Task: estimate the r²SCAN result for Ag₃AuZn (C2/m, monoclinic).
Answer: interband ε2 averaged over 800–2500 nm 36

Experiment gives Hf3N4 (cubic (c-Hf3N4), I-43d) a density of 13.06 g/cm³. Experiment gives Hf3N4 (cubic Th3P4 type, I-43d) a bulk modulus of 250 GPa (approximate, preliminary, pressure derivative fixed at 4).
Q: What does r²SCAN give for spinel Hf₃N₄?
A: The shear modulus μ is 103 GPa, the E is 269 GPa, the Poisson's ratio is 0.31, the D_calc is 10.6 g/cm^3, the bulk modulus is 230 GPa and the universal anisotropy index A^U is 0.24.

Q: What does r2SCAN+rVV10 give for PdUCl₆ (C2/m, monoclinic)?
A: The Cl 3p-band center vs. VBM (occupied states) is -3.29 eV.

Task: estimate the r²SCAN result for Mg₆Ag₁₀In (P3̄1m, trigonal).
Answer: lightness in the CIE L*a*b* color space 88, CIE a* 2, b* value -4 and metric chroma C*ab 5

Q: What does r²SCAN give for Ba4SrIn5Sn (P-6m2)?
A: The DOS at the Fermi level (SOC included) is 0.32 per eV per atom.

Task: estimate the r2SCAN+rVV10 result for the 119Sn Mössbauer spectrum of SnCl2·2H2O (P21/c).
Answer: isomeric shift of Sn referred to CaSnO₃ or SnO₂ 3.71 mm/s, ΔEQ(Sn) 1.48 mm/s, Vzz(Sn) -17.5 ×10²¹ V/m² and quadrupole asymmetry parameter for tin 0.36

Task: estimate the r2SCAN + SOC result for CdGa2SeS3 (P1).
Answer: SOC-induced split-off energy of the valence band 0.16 eV, valence-band spin-splitting energy 9 meV, spin-splitting parameter α of the valence band 0.17 eV Å, magnitude of the conduction-band spin splitting 0.00 meV and SOC-induced spin-splitting parameter α (conduction band) 0.09 eV Å

Task: estimate the r2SCAN+rVV10 result for C8H8N2S (P-1).
Answer: conduction-band density-of-states effective mass 3.0 m0, effective conduction band density of states (300 K) 1.3e+20 cm⁻³, gap to the next-higher conduction band 0.32 eV, hole effective mass 4.4 m0, DOS effective mass m*_DOS (holes) 5.8 m0 and effective density of states in the valence band at 300 K 3.5e+20 cm⁻³